HSE predicts that the K2CdCr2O8·2H2O(01-1) surface (P-1) (KH termination above O, from the bulk band edges) has an electron affinity of 2.6 eV. r²SCAN gives the (100) surface of AuSc3O6 (P-1) (ending in O over Sc, from the bulk band edges) an electron affinity of 3.5 eV. r²SCAN predicts that the Ti2CuLa5O7S5(101) surface (Pnma) (S (out of LaS) termination above La (out of LaS) and OS, from the bulk band edges) has an electron affinity of 3.5 eV. HSE gives the AgLaBaSe2S(011) surface (Cmcm) (Ag termination above Se, from the bulk band edges) an electron affinity of 3.6 eV. HSE gives the (110) surface of WSiO5 (C2/c) (ending in Si over 2 O, from the bulk band edges) an electron affinity of 5.4 eV. HSE gives the CaC2-type BaO2(110) surface (BaO2 termination above BaO2, from the bulk band edges) an electron affinity of 0.5 eV. HSE gives the In2MgO4(210) surface (P4122) (half a plane of Mg2O4 termination above MgIn3O4, from the bulk band edges) an electron affinity of 4.4 eV. r2SCAN+rVV10 gives the PdS2O8(110) surface (C2/m) (O termination above O and S, from the bulk band edges) an electron affinity of 7.2 eV.